First-principles data

Q: What does DFT (PBEsol) give for the Ag–vacancy pair moving on the Co sublattice in hcp cobalt metal (path: the lowest for long-range travel within one plane) (remark: a rival form or path lies close; the same calculation in RPBE missed its lab check)?
A: The lowest principal value of the saddle's elastic dipole less the ground state's orientation average (positive if it expands the crystal) is -2.1 eV, the middle principal value of the saddle's elastic dipole less the ground state's orientation average (positive if it expands the crystal) is 3.6 eV and the highest principal value of the saddle's elastic dipole less the ground state's orientation average (positive if it expands the crystal) is 6.2 eV.

Task: estimate the HSE06 on r2SCAN geometries result for SiGe (F-43m) with B replacing 3.7% of the Si atoms (8.7×10²⁰ cm⁻³) (atomically ordered alloy, neutral dopants on a regular lattice, r2SCAN cell of the dopant-free crystal, SOC off) (remark: not checked against measurements).
Answer: Fermi level below the valence band edge (undoped host with as many holes in rigid bands) 0.323 eV and density of states at the Fermi level (undoped host with as many holes in rigid bands) 4.3e+21 per eV per cm³

Task: estimate the DD-RSH-CAM result for C at an interstitial site (Cᵢ) in rutile germanium(IV) oxide (space group #136) (remark: a further charge may be stable; a lower state may be missing; this method missed its lab check).
Answer: highest stable charge 4 e and lowest stable charge 0.00 e

Task: estimate the r2SCAN meta-GGA result for wurtzite Al₀.₇₅Sc₀.₂₅N:Zr with 6.25% cation-site substitution and 2.08% of cation sites vacant for charge compensation ((0001) growth plane, +3% biaxial strain, one quasi-random Al₃₂Sc₁₂Zr₃N₄₈ simulation cell, free of domain walls) (remark: not checked against measurements).
Answer: piezoelectric constant e31 -0.54 C/m², piezoelectric constant e15 -0.03 C/m² and piezoelectric constant e31,f of a clamped film -3.70 C/m²

Q: What does r2SCAN+rVV10 give for vacancy-compensated Sc-doped ZrO₂ in the antipolar Pbca structure, 6.25% Sc on cation sites, 1.56% V_O on O sites (-3% biaxial strain relative to the polar phase's (111) plane, lowest-energy orientation for this phase, one Zr₃₀Sc₂O₆₃ SQS cell) (remark: not checked against measurements)?
A: The shortest edge of the pseudocubic cell is 4.991 Å, the middle edge of the pseudocubic cell is 5.039 Å and the longest edge of the pseudocubic cell is 5.192 Å.

Q: What does rev-vdW-DF2//r2SCAN+rVV10 give for the reaction [C3H7O]* + HfCp(NMe2)3 → NMe2* + [C3H7O]Hf(C5H5)(NMe2)2 (HfCp(NMe2)3 = (cyclopentadienyl)tris(dimethylamido)hafnium) at a full inhibitor layer of isopropanol (bound by iPrOH → C3H7O* + ½ H2; 3.8 per nm²) on pristine Ru(0001) (1.57 nm² surface unit cell) (remark: not checked against measurements; an unconfirmed saddle)?
A: The transition-state energy (relative to the separated reactants) is 1.34 eV and the activation barrier (from the adsorbed state) is 1.88 eV.

Task: estimate the harmonic transition-state theory on RPBE//rev-vdW-DF2 result for the reaction SiH3Cl* → SiH2Cl* + H* on Si-terminated tetragonal MoSi2(112) precovered with 12.1 O per nm² (1.24 nm² cell) (remark: the surface itself rearranges; the layer has a lower arrangement that the search missed; may include a further rebuilding of the surface).
Answer: log10 of the forward rate constant in s⁻¹ (200 °C) -1.7, log10 of the forward rate constant in s⁻¹ (300 °C) 0.8, log10 of the forward rate constant in s⁻¹ (400 °C) 2.5 and log10 of the backward rate constant in s⁻¹ (300 °C, per site at unit coverages) 1.1

Task: estimate the ωB97M-V//ωB97X-D3(BJ) result for the gas-phase dissociation PdBr2 → PdBr + Br (remark: not checked against measurements).
Answer: bond dissociation energy at 0 K 1.57 eV

Task: estimate the harmonic transition-state theory on rev-vdW-DF2 result for the reaction Ti(CH3CH(CH2)CH3)Br3* → Ti(CH3C(CH2)CH3)Br3* + H* on Al-terminated γ-TiAl(110) (remark: this method missed its lab check on barriers; further bonds break past the saddle).
Answer: log10 of the forward rate constant in s⁻¹ (200 °C) 5.5, log10 of the forward rate constant in s⁻¹ (300 °C) 6.8, log10 of the forward rate constant in s⁻¹ (400 °C) 7.7 and log10 of the backward rate constant in s⁻¹ (300 °C, per site at unit coverages) 7.4

Task: estimate the r2SCAN ΔSCF result for an O atom (of a hydroxyl; neighbours Zn at 2.02 Å (which has 4 O), In at 2.21 Å (6 O), Zn at 2.27 Å (5 O); H at 0.990 Å; 0.99 Å from the defect) at interstitial H (charge +1; as a hydroxyl; nearest metals Zn at 2.4 Å, In at 2.5 Å, Zn at 2.6 Å, In at 2.6 Å and In at 2.7 Å) in amorphous In-Zn oxide (In:Zn = 1:1) (remark: a learned potential made the glass; without the cell's charged background, about 0.2 eV higher per unit of positive charge).
Answer: core-level O 1s binding-energy shift (relative to its element's mean in the defect-free film) 1.19 eV

Q: What does HSE06 on r2SCAN geometries give for an O atom (bonded to 2 In and 2 Ga; 3.79 Å from the defect) at an O vacancy (charge +2; the missing O was bonded to 3 In; nearest metals In at 2.3 Å, In at 2.5 Å, In at 2.7 Å, In at 3.2 Å and Ga at 3.5 Å) in a-InGaZnO₄ model prepared by cooling at 270 K/ps (remark: such values missed their lab check; a learned potential made the glass)?
A: The quadrupole coupling C_Q of ¹⁷O is 2.95 MHz.

Task: estimate the PBE0-D3(BJ)//ωB97X-D3(BJ) result for the gas-phase ion-pair formation e⁻ + (SiMe2OMe)2O → CH3OSi(CH3)OSi(CH3)2OCH3⁺ (rearranged) + CH3⁻ + e⁻ (parent molecule: 1,3-dimethoxytetramethyldisiloxane) (remark: not checked against measurements).
Answer: thermochemical threshold energy at 0 K 8.78 eV

Q: What does rev-vdW-DF2 give for CHOH adsorbed on Rh(211) precovered with 1.7 hfac per nm² (1.78 nm² cell, hfac: hexafluoroacetylacetonate) (remark: this method missed its lab check on clean surfaces; the search may have missed a lower arrangement of the layer)?
A: The formation energy (against CH4(g), H2O(g) and H2(g)) is 0.83 eV.

Q: What does r2SCAN+rVV10 give for Cl-covered AlN(101̄0) at a coverage of 4.3 Cl atoms/nm², starting from the clean surface (surface unit cell of 0.93 nm²) (remark: a rebuilt layer, which a real surface needn't reach; from a provisional projection)?
A: The mean ICOHP of the intact back bonds to N before the modification (surface Al bonded to 1 Cl of the added atoms) is -6.03 eV and the mean ICOHP of the intact back bonds to N after the modification (surface Al bonded to 1 Cl of the added atoms) is -5.59 eV.

Q: What does PBEsol ΔSCF on r2SCAN geometries give for interstitial H next to interstitial O in 4H-SiC (space group P63mc) (4H polytype, charge +1, on the C site with 4 Si at 1.88 to 1.90 Å, atom: C with 1 H at 1.09 Å, 1 O at 1.42 Å and 2 Si at 1.83 to 1.84 Å, 1.1 Å from the defect) (remark: such values missed their lab check; it made C-H's shift too negative)?
A: The core-level C 1s binding-energy shift (relative to the same site in the perfect crystal) is 2.24 eV and the core-level C 1s binding-energy shift (relative to the mean over C's sites in the perfect crystal) is 2.21 eV.

Q: What does PBEsol ΔSCF on r2SCAN+rVV10 geometries give for a C atom (bonded to H, O and C) of intact adsorbed MeCHO on bare Cu(111) surface (surface coverage 1.14 nm⁻²) (remark: not checked against measurements)?
A: The core-level C 1s binding-energy shift (relative to C bonded to H, O and C in gaseous MeCHO, after adding the adsorbate-free surface's work function) is -3.28 eV.

Q: What does r2SCAN meta-GGA give for lithium metatantalate (LiTaO₃) (space group #161) (LiNbO₃-type, uniaxial strain perpendicular to (0001), lateral lattice parameters fixed)?
A: The distance between the Ta-O neighbours that the load stretches most (at 0% tensile strain) is 2.068 Å, the distance between the Ta-O neighbours that the load stretches most (at 1.2% tensile strain) is 2.079 Å, the distance between the Ta-O neighbours that the load stretches most (at 3% tensile strain) is 2.098 Å, the distance between the Ta-O neighbours that the load stretches most (at 6% tensile strain) is 2.139 Å and the distance between the Ta-O neighbours that the load stretches most (at 9% tensile strain) is 2.187 Å.

Q: What does r2SCAN meta-GGA give for a recoiling C atom in C (space group Fd-3m) (bonded to 4 C, 184-atom cell at 0 K, kicked about 3° off [111], 3° from pointing at a bonded neighbour, on a line that passes 0.1 Å from the C atom 1.5 Å ahead, one trajectory after a recoil of 35.7 eV) (remark: not checked against measurements; run without spin, though a magnetic state lies lower)?
A: The energy stored in the relaxed damage is 16.64 eV.

Task: estimate the B2GP-PLYP-D3(BJ)//ωB97X-D3(BJ) result for dissociative electron attachment to gas-phase TaHF yielding TaH⁻ + F (remark: not checked against measurements; a ground state's spin is unsure).
Answer: thermochemical threshold energy at 0 K 5.69 eV

Q: What does LAK + Boltzmann transport with a constant mean free path give for BaPdAs2 (space group Cmcm) (r2SCAN structure, axes c < a < b) (remark: not checked against measurements)?
A: The transverse orbital magnetoresistance Δρ/ρ (averaged over three axes, with field times mean free path at 100 T nm) is 2.7 %, the transverse orbital magnetoresistance Δρ/ρ (averaged over three axes, with field times mean free path at 1000 T nm) is 58 %, the longitudinal orbital magnetoresistance Δρ/ρ (averaged over three axes, with field times mean free path at 100 T nm) is 1.4 % and the longitudinal orbital magnetoresistance Δρ/ρ (averaged over three axes, with field times mean free path at 1000 T nm) is 24 %.

Task: estimate the scalar-relativistic Hartree-Fock result for an isolated pair of neutral Se and Ba atoms (lowest electronic state found, relative to the separate atoms) (remark: not checked against measurements).
Answer: interaction energy (1.3 Å apart) 78.28 eV, interaction energy (1.4 Å apart) 54.37 eV, interaction energy (1.5 Å apart) 37.74 eV, interaction energy (1.6 Å apart) 25.95 eV, interaction energy (1.8 Å apart) 11.81 eV and interaction energy (2 Å apart) 4.368 eV

Q: What does r2SCAN meta-GGA give for P on Ge's site next to interstitial O in zinc-blende SiGe (space group F-43m) (an ordered alloy, charge -1) (remark: such values missed their lab check; one k-point can split like atoms by about 0.3 eV; the frozen core may make Si's shifts 10 to 20% too large)?
A: The initial-state Si 2p binding-energy shift from the perfect crystal (mean over 2 atoms 1.6 Å from the defect's centre) is 0.23 eV, the initial-state Si 2p binding-energy shift from the perfect crystal (mean over 2 atoms 3.2 Å from the defect's centre) is 0.17 eV and the initial-state Si 2p binding-energy shift from the perfect crystal (mean over 2 atoms 3.7 Å from the defect's centre) is -0.40 eV.

Q: What does HSE06-D3(BJ)//r2SCAN+rVV10 with a ωB97M-V cluster correction give for the etch step (*N)HfF3 + H2O(g) → *NH + HfF3(OH)(g) (H2O breaking the last Hf-N back bond; once the site has reacted with 2 HF; Hf in place of the reacting Si atom; the site also has a dative bond to *NH2) on β-Si₃N₄(0001) with surface group densities of 6.0 nm⁻² for NH₂ and 6.0 nm⁻² for NH (1.50 nm² supercell) (remark: r2SCAN+rVV10 missed its lab check on barriers)?
A: The activation barrier (from the adsorbed state) is 0.73 eV, the transition-state energy (relative to the separated reactants) is 0.27 eV, the reverse barrier (from the adsorbed products) is 1.09 eV and the overall barrier (largest rise from any state to a later one, desorption included) is 1.99 eV.

Q: What does scalar-relativistic MP2 give for an isolated neutral Tc–Pd atom pair (b = 0 trajectory on the lowest electronic state found, as a function of relative translational energy) (remark: not checked against measurements; far from CCSD(T), as second order isn't enough)?
A: The distance of closest approach (at 10 eV) is 1.573 Å.